DFT results

(2×2)-O/Ru(0001) (0.25 ML, hcp hollow), Si atom (bonded to H and 2 N, and to O and Ru of the surface) of intact adsorbed SiH2(NMe2)2, adsorbed at an areal density of 0.99/nm² | r2SCAN ΔSCF on r2SCAN+rVV10 geometries (remark: not checked against measurements; at best metastable, as a reacted form is lower; a bond of the surface opens) | core-level Si 2p3/2 binding-energy shift (relative to Si bonded to 2 H and 2 N in gaseous SiH2(NMe2)2, after adding the adsorbate-free surface's work function) -0.70 eV | initial-state part of the Si 2p3/2 shift (relative to Si bonded to 2 H and 2 N in gaseous SiH2(NMe2)2, after adding the adsorbate-free surface's work function) 1.89 eV | final-state (screening) part of the Si 2p3/2 shift (relative to Si bonded to 2 H and 2 N in gaseous SiH2(NMe2)2, after adding the adsorbate-free surface's work function) -2.59 eV
reaction of WF6 with CH3CH2OH to form W(CH3CH2O)F5 and HF in the gas phase | ωB97X-D3(BJ) | new W–O bond length in the first product 1.81 Å | first-product Mayer bond order for the newly created W–O bond 1.32 | net atomic charge of W in the first product by Hirshfeld partitioning 0.93 e | r(H–F) for the bond formed in the second product 0.93 Å | Mayer bond order between the newly bonded H and F atoms in the second product 0.97